Simulation summary

optB88-vdW predicts that L12 TiPd3 (space group Pm-3m) (+2.4% biaxial strain in the (111) plane) has a strain energy of 18.15 meV per atom and an avg. in-plane stress (+ = tension) of 7.397 GPa.